DFT results

Sr$_2$HfO$_4$ (Pbam, No. 55) (under biaxial strain of +3% in the (001) plane) was studied in PET-OMat-S (machine-learned potential), where its average volume per atom equals 15.9 A^3/atom.

CsLi$_2$P (Pmmn, No. 59) was studied in PBEsol, where its average volume per atom equals 24.2 A^3/atom.

Within HSE06, BaLaPt$_2$Bi$_2$ (P-3m1, No. 164) is found to have an average volume per atom of 29.1 A^3/atom.

Within PET-OMat-S (machine-learned potential), LuCo2Ge2 (Fmmm) is found to have an average volume per atom of 15.4 A^3/atom.

Within PBEsol, V$_2$Pd (P4/nmm, No. 129) (pressurized to 6 GPa) is found to have an average volume per atom of 13.1 A^3/atom.

Within WC, Sc3AlO (Pm-3m) is found to have an average volume per atom of 16.3 A^3/atom.

LiBaScSb$_2$ (I-4m2, No. 119) was studied in HSE06, where its average volume per atom equals 30.1 A^3/atom.

ordered Ba$_{0.5}$Ca$_{0.5}$AgAs (P-3m1, No. 164) (under biaxial strain of +1% in the (11-20) plane) was studied in r²SCAN+SOC, where its average volume per atom equals 25.2 A^3/atom.

Within N12, AuInSb$_2$ (P4/mmm, No. 123) is found to have an average volume per atom of 24.0 A^3/atom.

Within SevenNet-0 (machine-learned potential), RhAl$_3$ (Cmcm, No. 63) is found to have an average volume per atom of 14.9 A^3/atom.

CaAg$_3$Ga$_2$ (Cmmm, No. 65) (under biaxial strain of +2% in the (001) plane) was studied in r²SCAN-L, where its average volume per atom equals 20.3 A^3/atom.

Within r2SCAN, Mo6RhAg (Pm-3) is found to have an average volume per atom of 15.5 A^3/atom.

Within PET-MAD-S 1.6+D3(BJ) (machine-learned potential), Sn$_5$SiAs$_6$ (Cm, No. 8) is found to have an average volume per atom of 27.2 A^3/atom.

Within r²SCAN+D3(BJ), La6Sb3Se2S (C2/m) is found to have an average volume per atom of 31.1 A^3/atom.

Pt$_4$AsP$_6$N (P1, No. 1) was studied in PBEsol, where its average volume per atom equals 15.1 A^3/atom.

Within HSE06, Fe$_5$Ni (P4/mmm, No. 123) (remark: not the ground state) is found to have an average volume per atom of 12.4 A^3/atom.